Computed values

r2SCAN+rVV10 run on tetragonal (P42/nmc) ZrO2 with Ca on 6.25% of the cation sites and compensating vacancies on 3.12% of the O sites, clamped to the polar phase's (001) plane at +2% biaxial strain, in its own lowest orientation, one quasi-random Zr30Ca2O62 cell (remark: not checked against measurements; the tetragonal cell is distorted, and is tetragonal only on average) finished: shortest edge of the pseudocubic cell = 5.075 Å, middle edge of the pseudocubic cell = 5.193 Å, longest edge of the pseudocubic cell = 5.325 Å
harmonic transition-state theory on rev-vdW-DF2 run on the reaction SiH3CH3* → CH3* + SiH3* on Si-terminated NbSi2(10-12) precovered with 5.2 I per nm², 1.53 nm² cell (remark: this method missed its lab check on clean surfaces' barriers; the surface itself rearranges; an adsorbed state may be short-lived; the layer rearranges into a higher form than its reference, and a lower one may exist; a lower path, on which other bonds change too, may exist) finished: log10 of the forward rate constant in s⁻¹ (200 °C) = -9.2, log10 of the forward rate constant in s⁻¹ (300 °C) = -5.9, log10 of the forward rate constant in s⁻¹ (400 °C) = -3.6
ωB97M-V/C-PCM//B3LYP-D4 run on Si(GeH3)3-GeH3 Si-Ge bond oxidation by peracetic acid (PAA) with HF in water, cluster model of SiGe, 3 extra waters included explicitly, relative to the preassociated etchant at 1 M, single-step oxidation path (remark: this method missed its lab check) finished: Gibbs energy of the reactant complex relative to the separated reactants (25 °C) = 47.7 kJ/mol, Gibbs energy of the transition state relative to the separated reactants (Si-O forms, Ge-O forms, Si-Ge breaks, O-O breaks and 3 H transfers, 25 °C) = 129.3 kJ/mol, Gibbs energy of the product complex relative to the separated reactants (25 °C) = -374.6 kJ/mol
HSE06 ΔSCF run on a-ZrO2-coated a-Al2O3, O atom (bonded to 3 Zr at 2.03 to 2.19 Å; 2.3 Å from the defect's centre; 1.5 Å into the amorphous ZrO2 from the interface) at an O vacancy (charge 0; 0.1 Å into the amorphous Al2O3 from the interface) in a stack (remark: atoms' shifts narrowly missed their lab check; one small model of the interface) finished: core-level O 1s binding-energy shift (relative to the mean line inside the amorphous ZrO2 without the defect) = -0.39 eV
r2SCAN+rVV10 run on clean (110) surface of molybdenum, band of the symmetric Mo-C stretch of CH3 bonded to three Mo (one mode per cell) at the reacting site after the step NMe2* → NMe* + CH3* (earlier: NMe2 is adsorbed alone), simulation cell of 1.1 nm² (remark: such values missed their lab check in r2SCAN+rVV10; the product may have lower forms) finished: harmonic wavenumber = 398 cm-1
LAK on r2SCAN geometries run on a-In–Ga–Zn–O with cation ratio In:Ga:Zn = 1:3:6, In atom (neighbours O at 2.02, 2.13, 2.14, 2.23 and 2.29 Å; nearest metal Zn at 3.00 Å; 4.92 Å from the defect) at an O vacancy with one H 2.4 Å away (charge 0; as H on metal; the missing O was bonded to 1 Ga and 2 Zn; the metals nearest to the vacant site are Zn at 1.6 Å, Ga at 1.8 Å, Ga at 2.7 Å, Zn at 2.9 Å and Zn at 3.4 Å) (remark: a learned potential made the glass; this form is never the stable one in HSE06) finished: net s spin on the atom (in its PAW sphere) = 0.002 electrons, net p spin on the atom (in its PAW sphere) = 0.002 electrons, net d spin on the atom (in its PAW sphere) = 0.001 electrons
r2SCAN run on a-InGaZnO4 at a low density of 5.24 g/cm³, O atom (bonded to 2 In and 2 Zn; 3.17 Å from the defect) at an O vacancy with one H 2.1 Å away (charge -1; as H on metal; the missing O was bonded to 2 Ga and 1 Zn; the metals nearest to the vacant site are Ga at 1.4 Å, Ga at 1.4 Å, Zn at 1.9 Å, Ga at 3.8 Å and In at 3.8 Å) (remark: such values missed their lab check; a learned potential made the glass; metals trap two of the electrons, and in HSE06 such forms are almost never as stable as charge +1) finished: quadrupole coupling C_Q of ¹⁷O = 2.36 MHz, field-gradient asymmetry η = 0.85
optB88-vdW//rev-vdW-DF2 run on SiCl4 on Si-terminated CoSi2(111) with 6.3 preadsorbed CH2CHCH2 per nm², A = 1.12 nm² (remark: the same calculation in rev-vdW-DF2 missed its lab check on clean surfaces; the surface itself rearranges; the search may have missed a lower arrangement of the layer) finished: adsorption energy (negative if bound) = -0.62 eV, change in adsorption energy from the clean surface (positive if weaker) = -0.11 eV
r2SCAN run on O vacancy close to the GaN(0001)/HfO2 interface, N-face (000-1) GaN/a-HfO2 interface 2, site 3.9 Å into the HfO2, bonded to 4 Hf (remark: one site in one model; one charge is only metastable; the defect moves or rebonds away from this site; a lower structure may be missing; the same calculation in HSE06 missed its lab check) finished: transition level above valence band of GaN (+2/+1) = 3.74 eV
PBEsol on r2SCAN geometries run on Zr on Ta's site in amorphous Ta4N, mean over sites (remark: not checked against measurements; a learned potential made the glass; only 2 sites gave a value; sites were chosen for an easy hop of the host's atom) finished: binding energy to a neighbouring Ta vacancy (positive if they attract) = 0.45 eV
ωB97M-V/SMD//B3LYP-D4 run on Si(NHSiH3)2(NH2)-NHSiH3 + HF reaction in water (Si–N bond breaking, silicon nitride cluster model), 1 M etchant, 3 more waters treated explicitly, associative channel (remark: this method missed its lab check; in ωB97M-V/SMD it lies below a neighboring minimum, so is no barrier from that side) finished: Gibbs energy of the second transition state relative to the separated reactants (2 H transfers, 25 °C) = 24.3 kJ/mol
HSE06-D3(BJ) run on AlN(10-10), with one OH on each top Al and one H on each top N, band of the bend of OH bonded to Al (mixed with the Al-O stretch of OH bonded to Al; 4 modes per cell) at the reacting site before the step O-H* + HfCl4 → O-HfCl3* + HCl, 0.9 nm² cell (remark: not checked against measurements; this method's intensities are noisy here, and weak ones by twofold or more) finished: infrared intensity (per cell, field normal to the surface) = 79 km/mol
rev-vdW-DF2 run on CCCCC adsorbed on θ-CuAl2(101) (Al/Cu-terminated) (remark: this method missed its lab check; the surface itself rearranges) finished: formation energy (against CH4(g) and H2(g)) = 9.72 eV
r2SCAN run on amorphous indium-gallium oxide (1:5 In:Ga), O atom (bonded to 3 Ga; 3.57 Å from the defect) at an O vacancy (charge +2; the missing O was bonded to 3 Ga; nearest metals Ga at 1.4 Å, Ga at 2.2 Å, Ga at 2.4 Å, Ga at 3.4 Å and Ga at 3.5 Å) (remark: such values missed their lab check; a learned potential made the glass; the structure isn't a minimum in HSE06; includes a lasting rearrangement of the glass) finished: quadrupole coupling C_Q of ¹⁷O = 5.82 MHz, field-gradient asymmetry η = 0.39
HSE06 on r2SCAN geometries run on amorphous indium-gallium oxide (1:2 In:Ga), O atom (bonded to 2 In and 1 Ga; 3.18 Å from the defect) at an O vacancy holding two H (charge +2; as one H on metal and a hydroxyl; the missing O was bonded to 2 Ga; nearest metals Ga at 1.8 Å, Ga at 2.0 Å, Ga at 2.7 Å, In at 3.3 Å and In at 3.5 Å) (remark: such values missed their lab check; a learned potential made the glass; the sign means little, as η is near 1) finished: quadrupole coupling C_Q of ¹⁷O = -4.77 MHz
r2SCAN on PBEsol geometries run on aluminium [Fm-3m, No. 225], Sn randomly substituted for Al, concentration of 25.0 per 100 host sites (remark: the lattice partly rebuilt itself on relaxing; a cell changed shape, which a film might not allow) finished: rough share of the projected density of states at the Fermi level (on Al) = 46 %, rough share of the projected density of states at the Fermi level (on Sn) = 54 %
HSE06 run on monoclinic zirconium(IV) oxide, scandium-carbon pair (Sc_Zr–C_O), charge +1, spin 1, on the O site with 3 Zr at a mean 2.09 Å, about C1 symmetry, nucleus: Sc with 6 O at 2.03 to 2.22 Å and 1 C at 2.37 Å, part of the defect, 2.37 Å from the atom with the most spin (remark: transition-metal guests' couplings missed their lab check) finished: isotropic ⁴⁵Sc hyperfine coupling a = -7.52 MHz, axial ⁴⁵Sc hyperfine coupling b (A∥ = a + 2b) = 5.71 MHz
RPBE//rev-vdW-DF2 run on CH3CH adsorbed on Al-terminated D023-ZrAl3(110) (remark: the same calculation in rev-vdW-DF2 missed its lab check) finished: formation energy (against CH4(g) and H2(g)) = 1.67 eV
TASK on r2SCAN geometries run on InAlP2 (P-4m2) at a substitutional Sn doping level of 1.4×10²¹/cm³ (12.5% of Al positions), ordered alloy, periodic dopants in charge state q = 0, undoped lattice parameters from r2SCAN, w/o SOC (remark: not checked against measurements; its carriers are neither clearly free nor bound) finished: calculated mean energy of the majority-spin Sn s level in the gap (above the valence band edge) = 2.12 eV, calculated bottom of the majority-spin Sn s level in the gap (above the valence band edge) = 1.94 eV, calculated top of the majority-spin Sn s level in the gap (above the valence band edge) = 2.23 eV, filling of the majority-spin Sn s level in the gap = 99 %, share on Sn of the majority-spin Sn s level in the gap = 29 %
r2SCAN run on AlAs (F-43m) with O on 6.25% of the As sites (1.4×10²¹ cm⁻³), periodic array of neutral dopants, at the undoped r2SCAN lattice, site symmetry 3m (remark: not checked against measurements) finished: mean linear lattice strain if the cell were freed = -0.962 %, linear lattice strain per dopant density = -7.05 Å³, calculated change in the band gap from the dopants' lattice strain alone = -0.044 eV
transition-state theory on PBEsol run on a single In adatom at a close-packed step of Nb(110) (remark: the same calculation in r2SCAN+rVV10 missed its lab check on barriers) finished: rate per path of hopping along the step's foot (25 °C) = 4.8e+07 s⁻¹, rate per path of hopping along the step's foot (100 °C) = 4e+08 s⁻¹, rate per path of hopping along the step's foot (250 °C) = 4.4e+09 s⁻¹, rate per path of hopping along the step's foot (400 °C) = 1.7e+10 s⁻¹
HSE06 ΔSCF on r2SCAN geometries run on amorphous In-Ga oxide (In:Ga = 1:1), O atom (neighbours Ga at 1.89 Å (which has 5 O), Ga at 2.00 Å (5 O), In at 2.18 Å (7 O), In at 2.29 Å (6 O)), defect-free, quenched sample 8 (remark: not checked against measurements; a learned potential made the glass) finished: core-level O 1s binding-energy shift (relative to its element's mean in the defect-free film) = -0.13 eV
r2SCAN run on amorphous indium-zinc oxide (1:3 In:Zn), In atom (bonded to 6 O; 3.16 Å from the defect) at an O vacancy with one H 3.5 Å away (charge -1; as H on metal; the missing O was bonded to 1 In and 3 Zn; the metals nearest to the vacant site are Zn at 1.5 Å, Zn at 2.0 Å, Zn at 2.1 Å, In at 2.1 Å and In at 3.5 Å) (remark: not checked against measurements; a learned potential made the glass; it may ionize in a larger cell; metals trap two of the electrons, and in HSE06 such forms are almost never as stable as charge +1; without the cell's charged background, about 0.2 eV higher per unit of positive charge; with the core hole its sign may differ) finished: initial-state In 1s binding-energy shift (relative to its element's mean in the defect-free film) = 0.15 eV, initial-state In 1s binding-energy shift (relative to the same atom without the defect) = 0.16 eV
HSE06 run on wurtzite gallium mononitride, nitrogen-iron pair (N_i–Fe_Ga), charge +2, spin 2, about C1 symmetry, nucleus: N with 1 Fe at 1.93 Å and 3 Ga at 1.96 Å, 1.93 Å from the atom with the most spin (remark: may be spin-contaminated) finished: principal ¹⁴N hyperfine value (smallest in size) = 3.87 MHz, principal ¹⁴N hyperfine value (middle in size) = 4.10 MHz, principal ¹⁴N hyperfine value (largest in size) = 7.44 MHz, core-polarization part of the isotropic ¹⁴N hyperfine coupling = -2.20 MHz